First-principles data

Q: What does DFT-r2SCAN give for a (11-20)-oriented surface of wurtzite aluminum arsenide (P63mc, No. 186) (8.0 Å slab)?
A: The EA is 3.82 eV.
As measured, AlAs (zincblende, F-43m) has an electron affinity of 3.5 eV (298 K).

Task: estimate the DFT-PBEsol result for a (001)-oriented surface of α-tin (film thickness: 9.8 Å, termination: H).
Answer: EA 4.19 eV

Q: What does DFT-PBE give for a nanosheet of VReS4?
A: The EA is 4.48 eV.

Q: What does DFT-PBEsol give for a (11-20)-oriented surface of GaAlNP (P3m1, No. 156) (8.7 Å slab)?
A: The EA is 4.30 eV.

Q: What does DFT-PBEsol give for a (100)-oriented surface of ordered Si0.5Ge0.5O2 (Cmmm, No. 65) (9.2 Å slab)?
A: The EA is 5.65 eV.

Task: estimate the r2SCAN+D3(BJ) result for a (110)-oriented surface of zinc-blende gallium antimonide (13.0 Å slab).
Answer: EA 4.03 eV
When the (110) surface of GaSb (F-43m) is measured, the electron affinity is 4.06 eV (single crystal, (110) face, photoelectric threshold minus gap).

Q: What does PBEsol+D3(BJ) give for a (11-20)-oriented surface of Ga2AsBi (P3m1, No. 156) (6.5 Å slab)?
A: The EA is 4.43 eV.

Q: What does PBE+D3 give for a (001)-oriented surface of rock-salt silver chloride (8.4 Å slab)?
A: The EA is 4.44 eV.
Measurements on AgCl (Fm-3m) find an electron affinity of 3 eV.